When the (010) monoclinic In₂MnZr₂Se₆ surface (C2/m, no. 12) (11.3-Å-thick slab) is calculated with PBEsol+DMFT, the max. long-lived d moment (PM state) is 4.761 μB and the largest unscreened (instantaneous) d-shell local moment is 4.787 μB.
We ran PBEsol+DMFT on monoclinic VFe₅C₂ (P2₁, no. 4) and found that its max. long-lived d moment (PM state) is 1.012 μB, its largest unscreened (instantaneous) d-shell local moment is 2.042 μB and its quasiparticle mass renormalization is 2.138.
We ran PBEsol+DMFT on a P-for-O substitution (PO) in melilite-type Sr₂MnGe₂OS₆ (1/4 substitution) (remark: not the ground state) and found that its max. long-lived d moment (PM state) is 4.759 μB and its largest unscreened (instantaneous) d-shell local moment is 4.785 μB.
We ran PBEsol+DMFT on tetragonal Fe₃Co₃Pd (I4mm, no. 107) and found that its max. long-lived d moment (PM state) is 2.517 μB and its largest unscreened (instantaneous) d-shell local moment is 2.755 μB.
When Pd3Cu3Sn2 (Pmmm) is calculated with PBEsol+DMFT, the max. long-lived d moment (PM state) is 0.014 μB, the largest unscreened (instantaneous) d-shell local moment is 0.641 μB and the quasiparticle mass renormalization is 1.006.
When tetragonal Hf₂Co₆B (P4/mmm, no. 123) is calculated with PBEsol+DMFT, the max. long-lived d moment (PM state) is 0.311 μB and the largest unscreened (instantaneous) d-shell local moment is 1.446 μB.
When D019 MoCo₃ is calculated with PBEsol+DMFT, the max. long-lived d moment (PM state) is 0.268 μB and the largest unscreened (instantaneous) d-shell local moment is 1.770 μB.
We ran PBEsol+DMFT on cubic Mn₂CoIn (F-43m, no. 216) and found that its max. long-lived d moment (PM state) is 3.632 μB and its largest unscreened (instantaneous) d-shell local moment is 3.773 μB.
We ran PBEsol+DMFT on triclinic Fe₃PtNi₄ (P-1, no. 2) and found that its max. long-lived d moment (PM state) is 2.349 μB and its largest unscreened (instantaneous) d-shell local moment is 2.651 μB.
We ran PBEsol+DMFT on the (10-10) surface of Ti6CoSe2 (P-62m) (17.8 Å film) and found that its max. long-lived d moment (PM state) is 0.684 μB, its largest unscreened (instantaneous) d-shell local moment is 1.760 μB and its quasiparticle mass renormalization is 1.420.
When a Ti-for-Au substitution (Ti_Au) in A15 V₃Au (Pm-3n, no. 223) (1/8 substitution) is calculated with PBEsol+DMFT, the max. long-lived d moment (PM state) is 0.551 μB and the largest unscreened (instantaneous) d-shell local moment is 1.995 μB.
When the (001) monoclinic ZrVSe₄ surface (P2₁, no. 4) (13.1-Å-thick slab) is calculated with PBEsol+DMFT, the max. long-lived d moment (PM state) is 1.187 μB, the largest unscreened (instantaneous) d-shell local moment is 2.062 μB and the quasiparticle mass renormalization is 2.503.